- cubic ruthenium monosilicide (RuSi) (P213), same cell size and shape as CoSi: DFT (PBEsol) (remark: without LO-TO splitting) highest zone-center phonon 580 cm⁻¹
- ReO3-type tungsten(VI) oxide, -3% uniaxial deformation along [110]: DFT (PBEsol) computed band gap 0.58 eV; vs observed: WO3 (P21/c): band gap = 2.6 eV (n-type)